Computed values

- MgCdSi2P4 [I-4]: HSE06 calculated direct band gap 2.11 eV
- YSc2Te [Cmcm]: r2SCAN+rVV10 E<sub>f</sub> -0.8 eV atom⁻¹